Computed values

We ran HSE06 on r2SCAN geometries on an In atom (with a share of the trapped electrons; neighbours O at 2.18, 2.18, 2.27 and 2.27 Å; H at 2.28 Å; nearest metal Zn at 2.86 Å; 1.87 Å from the defect) at an O vacancy holding one H (charge -1; as H on metal; the missing O was bonded to 1 In, 1 Ga and 1 Zn; nearest metals In at 1.9 Å, Ga at 2.1 Å, Zn at 2.1 Å, Ga at 2.8 Å and Ga at 3.2 Å) in amorphous InGaZnO4 (remark: such values missed their lab check, which had only other elements; a learned potential made the glass; it may ionize in a larger cell; metals trap two of the electrons, and in HSE06 such forms are almost never as stable as charge +1) and found that its ¹¹⁵In quadrupolar coupling constant C_Q is 244 MHz and its EFG tensor asymmetry is 0.32.